According to PBEsol, wurtzite GaN alloyed with Y at 8.33% of the cation sites ((0001) film, biaxial strain ε = +3%, one quasi-random cation arrangement in a Ga$_{44}$Y$_{4}$N$_{48}$ cell) (remark: not checked against measurements) has a low-frequency dielectric constant for E ⊥ c, clamped cell of 11.81 and a static dielectric constant parallel to c at constant strain, ε$_{∥}$^S of 13.11.
According to rev-vdW-DF2, the reaction Mo(acac)2* + O* → Mo(CH3C(O)CC(CH3)O)(acac)* + OH* on Mo(110) (acac: acetylacetonate) (remark: the barrier may be too low, as DFT didn't follow the whole path) has a C-H bond length in the transition state (breaking bond) of 1.63 Å, a length of the forming H-O bond in the transition state of 1.10 Å, a TS imaginary mode frequency with a frozen slab (absolute value) of 387 cm⁻¹, a Bader charge on the adsorbate in the transition state (net) of -3.07 e and a ZPE correction to the forward barrier of -0.12 eV.
At the HSE06 ΔSCF on r2SCAN+rVV10 geometries level, a surface O atom (bonded to H and Si, and to Zr of the adsorbate; 0.1 Å above the adsorbate-free surface's top heavy atom) beside the adsorbed product of the step O-H* + Zr(NMe2)4 → O-Zr(NMe2)3* + HNMe2 on hydroxylated α-cristobalite SiO$_{2}$(101) (single silanols, 4.9 OH/nm²) (coverage 0.61 × 10¹⁴ cm⁻²) (remark: its lab check passed, but had no case like this; the product may have lower forms) shows a binding energy E$_{b}$ of the oxygen 1s level with respect to the vacuum level of the surface without adsorbates (calibrated to one measured line) of 538.96 eV and an O 1s relative binding energy (substrate line set to zero) of 1.01 eV.
At the HSE06 level, B on Si's site next to interstitial Fe in diamond cubic Si [Fd-3m] (in its lowest form at each charge) shows a trace of the relaxation volume tensor for q = +1, E$_{F}$ at the VBM of -9.5 Å3, a relaxation volume of the defect with charge +1, electron chemical potential at the CBM of -12.3 Å3, a min. slope of formation energy vs. (001) biaxial tensile strain across orientational variants of the defect, q = +1, E$_{F}$ = VBM of 69 meV/%, a biaxial strain coefficient of the defect formation energy ((001) plane, tensile positive), highest value over all orientations, charge state +1, Fermi energy at the valence-band edge of 75 meV/%, a lowest slope of formation energy vs. tensile strain among defect orientations, uniaxial stress along [110], charge +1, Fermi level at the valence band maximum of 22 meV/% and a max ∂E$_{form}$/∂ε for [110] uniaxial stress, tension positive, maximum taken over orientations, charge state q = +1, ε$_{F}$ = VBM of 49 meV/%.
At the LC-ωPBE-D3(BJ)/SMD//B3LYP-D4 with no outer waters and a literature proton hydration energy level, aqueous dissociation ([Cu(C$_{3}$H$_{4}$N$_{2}$)(H$_{2}$O)$_{5}$]^2+ = [Cu(C$_{3}$H$_{4}$N$_{2}$)(OH)(H$_{2}$O)$_{3}$]^+ + H$_{2}$O + H^+) (ligand, in any protonation state: pyrazole) (remark: the same calculation in ωB97M-V/SMD missed its lab check; the method's mean absolute error on like measurements is 4.1 log units) shows a pK_a at 25 °C of 5.7.
According to r²SCAN, interstitial H in a-InGaZnO$_{4}$ at a reduced density of 5.53 g/cm³ (H attached to Zn (1.79 Å) and a second Zn (1.82 Å), 2.42 Å from the closest O, charge state q = 0) (remark: a learned potential made the glass) has a Bader charge of H of -0.14 e.
At the HSE06 level, Ru replacing Ga in zinc-blende gallium monophosphide (remark: less sure for a partly filled d or f shell; a charge may not be stable) shows a (-/2-) defect level above the top of the valence band of 2.14 eV and a (-/2-) defect level below the bottom of the conduction band of 0.12 eV.
According to ωB97M-V/SMD//B3LYP-D4, the first transition state in the aqueous cleavage of the Si-H bond of Si(SiH3)(CH3)(OH)-H (a cluster model of silicon with carbon) by HF (3 further explicit waters, etchant at 1 mol/L, associative path; at this point: Si-F forms and 2 H transfers) has a Si-H WBO (bond to leaving group) of 0.90, a q$_{IAO}$(central Si) of 1.08 e, a leaving H atom charge (IAO) of -0.19 e and a forming-bond Si–F Wiberg index of 0.26.
At the harmonic transition-state theory on optB88-vdW//rev-vdW-DF2 level, the conversion of cyclo[CH(SiCl$_{3}$)CHCHCHCH]* to cyclo[CH(SiCl$_{2}$)CHCHCHCH]* + Cl* over PtSi(011) (Si-terminated, axes chosen so that b < a < c) (remark: the same calculation in rev-vdW-DF2 missed its lab check on barriers) shows a 200 °C forward rate constant, log10(k/s⁻¹) of 1.7, a 300 °C forward rate constant, log10(k/s⁻¹) of 3.7, a 400 °C forward rate constant, log10(k/s⁻¹) of 5.1, a log10 of the reverse reaction rate per site in s⁻¹ at unit coverages and 300 °C of -4.5 and a log₁₀ of the surface reaction probability per collision from the gas phase at 300 °C of 0.0.
At the HSE06 on r2SCAN geometries level, InGaZnO4 (R3m) with Ge on 25% of the In sites (3.1×10²¹ cm⁻³) (crystal with Ga and Zn in separate layers, periodic array of neutral dopants, at the undoped r2SCAN lattice, no spin-orbit coupling) (remark: not checked against measurements) shows an impurity potential seen by electrons 2.69 eV from E$_{C}$ at a crystal momentum transfer of 1.12 Å⁻¹ (rms matrix element × V$_{cell}$) of 18 eV Å³.
According to optB88-vdW//rev-vdW-DF2, the reaction CH3NH* → CH2NH* + H* on Si-terminated hexagonal MoSi2(10-11) (remark: the same calculation in rev-vdW-DF2 missed its lab check) has an energy barrier for the surface reaction from the adsorbed initial state of 1.46 eV.
According to r2SCAN+rVV10//rev-vdW-DF2, Si$_{2}$H$_{6}$ adsorbed on the Cu (111) facet (remark: the same calculation in rev-vdW-DF2 missed its lab check on binding energies; an adsorbate has partly split) has a harmonic Gibbs free energy of adsorption at 10 Pa and 200 °C of -0.31 eV, a harmonic Gibbs free energy of adsorption at 10 Pa and 300 °C of -0.06 eV and a harmonic Gibbs free energy of adsorption at 10 Pa and 400 °C of 0.19 eV.
According to LAK + Boltzmann transport with a constant mean free path, L21 Cu$_{2}$HfAl (geometry optimized at the r²SCAN level) (remark: not checked against measurements) has a relative resistivity change in a transverse magnetic field (orbital effect, averaged over three axes, B times mean free path of 100 T nm) of 0.19 %, a relative resistivity change in a transverse magnetic field (orbital effect, averaged over three axes, B times mean free path of 1000 T nm) of 10 %, a longitudinal orbital MR (three-axis average, field × mean free path = 100 T nm) of 0.27 % and a longitudinal orbital MR (three-axis average, field × mean free path = 1000 T nm) of 14 %.
According to rev-vdW-DF2//r2SCAN+rVV10, the etch step *Hf + *OH + HBr(g) → *Hf-Br + H2O(g) (HBr turning OH into H2O) on aminated m-HfO$_{2}$(001) (3.8 bridging NH$_{2}$/nm², 3.8 bridging OH/nm²) (A = 1.06 nm² per surface cell) (remark: not checked against measurements; other bonds change too; the surface is metastable, as it has a lower form) has an overall reaction energy, separated reactants to separated products of 0.74 eV, an energy change from the separated reactants to the products as adsorbed, desorption not included of -1.27 eV and a desorption energy of the gaseous reaction product of 2.01 eV.
According to r2SCAN+rVV10 on r2SCAN geometries, cleavage through a sheet of Si on Rh sites in the (111) plane of Rh [Fm-3m] (4.0 Si per nm² or 1 per 4 primitive cells of the plane, neutral cell, cut between atomic planes 2.19 Å apart) (remark: not checked against measurements) has a change in unrelaxed cleavage energy per Si atom with respect to the pristine crystal of -0.43 eV, a σ$_{max}$ of the rigid traction–separation curve (estimated at the r²SCAN peak position) of 35.6 GPa and an estimated change in peak cohesive stress (σ$_{max}$ − σ$_{max}$,pure)/σ$_{max}$,pure at the r2SCAN peak-traction opening of -4.1 %.
At the r2SCAN molecular dynamics level, a recoiling Al atom in Al2O3 (corundum structure, bonded to 6 O, 190-atom cell at 0 K, kicked along [1 -0.12 -0.88 -0.05], 38° from pointing at a bonded neighbour, on a line that passes 0.8 Å from the Al atom 2.7 Å ahead) shows a maximum kinetic energy of any atom other than the PKA at a recoil energy of 35.7 eV of 8.3 eV, a maximum kinetic energy of any atom other than the PKA at a recoil energy of 42.8 eV of 10.7 eV, a maximum kinetic energy of any atom other than the PKA at a recoil energy of 51.4 eV of 13.7 eV, a maximum kinetic energy of any atom other than the PKA at a recoil energy of 61.6 eV of 17.3 eV, a maximum kinetic energy of any atom other than the PKA at a recoil energy of 74 eV of 21.6 eV and a maximum kinetic energy of any atom other than the PKA at a recoil energy of 81 eV of 23.9 eV.
At the HSE06 on r2SCAN geometries level, a Ga atom (neighbours O at 1.87, 1.88, 1.97 and 2.00 Å; nearest metal Ga at 2.94 Å; 4.05 Å from the defect) with the most spin in its sphere at an O vacancy holding one H (charge 0; as H on metal; the missing O was bonded to 1 In, 2 Ga and 1 Zn; nearest metals Ga at 1.8 Å, Zn at 2.1 Å, In at 2.3 Å, Ga at 2.5 Å and Ga at 3.5 Å) in In-Ga-Zn oxide (amorphous, 1:4:1 metal atomic ratio) (remark: not checked against measurements; a learned potential made the glass; it may ionize in a larger cell; this method's Ga and In couplings were 30 to 70% too small in two measured radicals; the isotropic part lacks core polarization; this form is never the stable one in HSE06) shows a ⁶⁹Ga isotropic hyperfine coupling constant of 2558 MHz, a smallest-magnitude ⁶⁹Ga A-tensor principal value of 2501 MHz, an intermediate-magnitude principal component of the gallium-69 hyperfine interaction of 2502 MHz and a largest-magnitude principal value of the ⁶⁹Ga hyperfine tensor of 2671 MHz.
At the transition-state theory on r2SCAN+rVV10 level, the reaction HfI4 → HfI3* + I* at a full inhibitor layer of acetylacetone (enol) (bound by Hacac → C5H7O2* + ½ H2; 2.7 per nm²) on pristine W(110) (1.48 nm² supercell, gas pressure 10 Pa) (remark: not checked against measurements; from a constrained structure, not a true saddle; the product can fall back, so it assumes a further step that takes 1 s; with estimated vibrations) shows a lg(r$_{net}$ / s⁻¹) per site, competing pathways excluded, T = 150 °C of -18.3, a lg(r$_{net}$ / s⁻¹) per site, competing pathways excluded, T = 250 °C of -17.5 and a lg(r$_{net}$ / s⁻¹) per site, competing pathways excluded, T = 350 °C of -17.0.
At the scalar-relativistic CCSD(T) level, an isolated pair of neutral Nb and Os atoms (lowest electronic state found, relative to the separate atoms) (remark: not checked against measurements; lacks spin-orbit coupling, which matters here) shows an interaction energy at a separation of 1.1 Å of 131.9 eV, an interaction energy at a separation of 1.2 Å of 77.17 eV, an interaction energy at a separation of 1.3 Å of 43.44 eV, an interaction energy at a separation of 1.4 Å of 22.63 eV, an interaction energy at a separation of 1.5 Å of 9.937 eV and an interaction energy at a separation of 1.6 Å of 2.351 eV.
According to HSE06, a Si interstitial in α-diarsenic tritelluride [#12] (remark: a lower state may be missing; the guest may have taken a host atom's site; spin-orbit coupling matters here, and is left out; this method missed its lab check) has a (2+/0) defect level above the top of the valence band of 0.50 eV and a (2+/0) defect level below the bottom of the conduction band of 0.26 eV.
At the HISS level, V_O with NH added, near the amorphous Al$_{2}$O$_{3}$/amorphous InGaZn$_{4}$O$_{7}$ interface (in the amorphous Al$_{2}$O$_{3}$, 0.2 Å away from interface 1) (remark: one site in one model; not checked against measurements) shows a binding energy (positive if bound) relative to a free NH radical, charge 0 before and after of 5.73 eV and an energy needed to detach the bound NH as a free radical when the Fermi level lies at the conduction band minimum (CBM) of amorphous InGaZn$_{4}$O$_{7}$ of 5.73 eV.
At the r²SCAN level, the 13 O atoms (those within 4 Å of the defect) at an O vacancy holding one H (charge +1; as H on metal; the missing O was bonded to 2 In and 1 Ga; nearest metals Ga at 1.6 Å, In at 2.1 Å, In at 2.9 Å, In at 3.1 Å and Ga at 3.2 Å) in In-Ga-Zn oxide (amorphous, 4:2:3 metal atomic ratio) (remark: not checked against measurements; a learned potential made the glass; without the cell's charged background, about 0.2 eV higher per unit of positive charge) shows an initial-state ⟨E$_{B}$(defect) − E$_{B}$(no defect)⟩ for the O 1s level of the same atoms of -0.11 eV.
According to ωB97M-V//PBE0-D3(BJ), the gas-phase reaction BiCl2Br → BiCl2 + Br (remark: not checked against measurements) has a bond-breaking enthalpy at 298 K of 235.9 kJ/mol, a reaction Gibbs free energy at 298 K and 1 bar of 198 kJ/mol, a reaction Gibbs free energy at 500 K and 1 bar of 172 kJ/mol and a reaction Gibbs free energy at 700 K and 1 bar of 145 kJ/mol.
According to transition-state theory on HSE06-D3(BJ)//r2SCAN+rVV10, the reaction N-H* + RuCp2 → N-Ru(C5H5)* + CpH (RuCp2 = bis(cyclopentadienyl)ruthenium) at a full inhibitor layer of acetic acid (bound by AcOH + NH2* → C2H3O2* + NH3; 4.3 per nm²), less one molecule per cell, on a-Si$_{3}$N$_{4}$ with an areal density of 4.3 per nm² for NH$_{2}$ and 4.3 per nm² for NH (1.16 nm² supercell, gas pressure 10 Pa) (remark: not checked against measurements; its edge-sharing tetrahedra may be unusually reactive; one patch of a glass that a learned potential made; the slab has a lower form; with estimated vibrations) has a lg(r$_{net}$ / s⁻¹) per site, competing pathways excluded, T = 150 °C of -33.2, a lg(r$_{net}$ / s⁻¹) per site, competing pathways excluded, T = 250 °C of -27.0 and a lg(r$_{net}$ / s⁻¹) per site, competing pathways excluded, T = 350 °C of -22.7.